ordered Ga₀.₆₂₅Al₀.₃₇₅N (P3m1), -0.5% uniaxial strain along [1-100]; DFT-PBEsol; cell parameter a 3.145 Å; cell parameter along the c axis 20.48 Å; calculated density 5.111 g/cm3; mean nearest-neighbour (NN) spacing 1.915 Å; minimum first-shell coordination distance d_min of Al 1.896 Å; maximum distance from Al to its first-shell neighbors 1.912 Å
CGe₂Si₂ (R3m); DFT-PBEsol; cell parameter a 3.597 Å; cell parameter along the c axis 45.28 Å; calculated density 4.192 g/cm3; mean nearest-neighbour (NN) spacing 2.117 Å; minimum first-shell coordination distance d_min of Si 1.901 Å; maximum distance from Si to its first-shell neighbors 2.341 Å
niobium tungsten molybdenum selenide Nb₂WMoSe₈ (Imm2); r2SCAN+rVV10; cell parameter a 3.385 Å; b 26.00 Å; cell parameter along the c axis 5.866 Å; calculated density 7.061 g/cm3; mean nearest-neighbour (NN) spacing 2.564 Å
β-quartz GeO2 (P6222); DFT-PBE; cell parameter a 5.426 Å; cell parameter along the c axis 5.941 Å; calculated density 3.441 g/cm3; mean nearest-neighbour (NN) spacing 1.750 Å; vs expt.: GeO2 (α, tetragonal, P42/mnm): density = 6.239 g/cm³ (293 K)
lead hafnium titanium oxide Pb₃HfTi₂O₉ (P4mm); DFT-PBE; cell parameter a 3.916 Å; calculated density 8.048 g/cm3; mean nearest-neighbour (NN) spacing 2.034 Å
GeO₈Zr₃ (I-42m); DFT-PBE; cell parameter a 5.039 Å; cell parameter along the c axis 10.56 Å; calculated density 5.876 g/cm3; mean nearest-neighbour (NN) spacing 1.962 Å; minimum first-shell coordination distance d_min of Zr 2.053 Å; maximum distance from Zr to its first-shell neighbors 2.230 Å; vs expt.: a = 5.005, c = 10.55 Å (neutron diffraction)
cobalt palladium silicide CoPdSi₂ (P2₁), +3% biaxial strain in the (100) plane; DFT-PBEsol; cell parameter a 4.442 Å; b 4.750 Å; cell parameter along the c axis 4.742 Å; calculated density 7.354 g/cm3; mean nearest-neighbour (NN) spacing 2.373 Å; minimum first-shell coordination distance d_min of Si 2.340 Å
Ag2Cr9O19 (C2/m); PBE+U; cell parameter a 12.20 Å; b 3.861 Å; cell parameter along the c axis 15.20 Å; β (conventional cell) 103.8 °
lithium strontium manganese fluoride LiSrMn₂F₈ (I422); PBE+U; cell parameter a 5.462 Å; cell parameter along the c axis 10.85 Å
wurtzite CSi, -2% biaxial strain in the (11-20) plane; DFT-PBEsol; cell parameter a 3.041 Å; cell parameter along the c axis 4.956 Å; calculated density 3.308 g/cm3; mean nearest-neighbour (NN) spacing 1.861 Å; minimum first-shell coordination distance d_min of Si 1.861 Å; maximum distance from Si to its first-shell neighbors 1.874 Å; vs expt.: unstrained CSi (2H wurtzite, P63mc): density = 3.2 g/cm³ (single crystal, X-ray density, X-ray diffraction); unstrained CSi (2H, P63mc): a = 3.076, c = 5.048 Å
Ag2CuSn (Pmn21); DFT-r2SCAN; cell parameter a 4.642 Å; b 5.007 Å; cell parameter along the c axis 5.949 Å; calculated density 9.559 g/cm3; mean nearest-neighbour (NN) spacing 2.827 Å; minimum first-shell coordination distance d_min of Ag 2.818 Å
VSnS4 (P-3m1), +1% uniaxial strain along [1-100]; PBE+D3(BJ); cell parameter a 3.497 Å; cell parameter along the c axis 11.22 Å; calculated density 4.187 g/cm3; mean nearest-neighbour (NN) spacing 2.470 Å; minimum first-shell coordination distance d_min of S 2.407 Å; maximum distance from S to its first-shell neighbors 2.540 Å
C₂GeRe₄SiY₂ (Amm2), +0.8% biaxial strain in the (001) plane; DFT-PBE; cell parameter a 7.435 Å; b 4.000 Å; cell parameter along the c axis 10.82 Å; calculated density 10.81 g/cm3; mean nearest-neighbour (NN) spacing 2.217 Å; minimum first-shell coordination distance d_min of Y 2.760 Å
GeSi3O8 (C2), -2% biaxial strain in the (100) plane; DFT (LDA); cell parameter a 6.966 Å; b 6.799 Å; cell parameter along the c axis 6.686 Å; calculated density 2.988 g/cm3; mean nearest-neighbour (NN) spacing 1.623 Å; minimum first-shell coordination distance d_min of Si 1.609 Å
platinum nickel silicide PtNiSi₂ (Pmc2₁); DFT-PBE; cell parameter a 3.475 Å; b 5.861 Å; cell parameter along the c axis 5.409 Å; calculated density 9.344 g/cm3; mean nearest-neighbour (NN) spacing 2.338 Å; minimum first-shell coordination distance d_min of Si 2.317 Å
Fe2Pt3Ni3 (P-4m2); DFT-PBE; cell parameter a 3.728 Å; cell parameter along the c axis 7.562 Å; calculated density 13.79 g/cm3; mean nearest-neighbour (NN) spacing 2.606 Å